CuZrGeAs (P4/nmm, #129), silicon at the germanium position (SiGe), with 12.5% silicon | MS0 | DOS within ~0.4 eV of EF: 0.173 states/eV per atom
AlZr4As (P4/mcc, #124) | HISS | DOS within ~0.4 eV of EF: 0.471 states/eV per atom
W4HfO12 (I4/mmm, #139) | SG4 | DOS within ~0.4 eV of EF: 0.286 states/eV per atom
Ca2Nb4IrPt3 (Amm2) | DFT-HSE06 (remark: doubtful: it relaxed to a cell whose proportions differ from the given one's by over 8%) | DOS within ~0.4 eV of EF: 0.514 states/eV per atom | alloy formation enthalpy from the I4/mmm parent compounds CaNb2Ir2 and CaNb2Pt2: 0.033 meV/atom
Al3NiPt2 (R3m, #160) | DFT-PBEsol | DOS within ~0.4 eV of EF: 0.506 states/eV per atom
D022 VAl3 (I4/mmm), Fe substituting for V, 20% Fe | DFT (LDA) | DOS within ~0.4 eV of EF: 0.393 states/eV per atom | spin polarisation of the electronic states near the Fermi level: -15.41 % | net spin magnetisation per cell: 1.559 Bohr magnetons | maximum local spin moment: 1.300 Bohr magnetons
MoAs2 (Cmc21, #36), neutral arsenic-site vacancy (VAs) (5-fold site), supercell of 36 atoms | DFT-HSE06 | DOS within ~0.4 eV of EF: 0.354 states/eV per atom
Ni5TiSi (P4/mmm, #123), cobalt at the nickel position (CoNi) (12-fold site), 1/20 substitution | DFT-r2SCAN | DOS within ~0.4 eV of EF: 0.217 states/eV per atom
C38-type AlMnGe, nickel at the germanium position (NiGe), with 12.5% nickel | vdW-DF-cx | DOS within ~0.4 eV of EF: 0.456 states/eV per atom | spin polarisation of the electronic states near the Fermi level: -11.06 % | net spin magnetisation per cell: 14.97 Bohr magnetons | maximum local spin moment: 1.990 Bohr magnetons
Sn2CdTeS2 (Cmcm) | DFT-r2SCAN | DOS within ~0.4 eV of EF: 0.083 states/eV per atom
L12 Pd3Fe, zirconium at the iron position (ZrFe), 1/8 substitution | DFT-HSE06 | DOS within ~0.4 eV of EF: 0.375 states/eV per atom | spin polarisation of the electronic states near the Fermi level: -27.16 % | maximum local spin moment: 3.864 Bohr magnetons
Al2Fe3Si (P63/mmc, #194), neutral iron-site vacancy (VFe), supercell of 36 atoms | DFT-r2SCAN | DOS within ~0.4 eV of EF: 0.444 states/eV per atom | spin polarisation of the electronic states near the Fermi level: -20.62 % | net spin magnetisation per cell: 30.41 Bohr magnetons | maximum local spin moment: 2.141 Bohr magnetons
Al2ZnY3 (P4/mmm, #123), nickel at the aluminum position (NiAl), 1/8 substitution | DFT-PBEsol | DOS within ~0.4 eV of EF: 0.673 states/eV per atom
YCo4Ga8 (I4/mmm), neutral H interstitial, 26-atom cell | DFT-PBEsol | DOS within ~0.4 eV of EF: 0.652 states/eV per atom
ordered ZrTe2.5S0.5 (Pm, #6) | HSE06+D3(BJ) | DOS within ~0.4 eV of EF: 0.127 states/eV per atom
TiTa6W (Pm-3) | DFT-r2SCAN | DOS within ~0.4 eV of EF: 0.912 states/eV per atom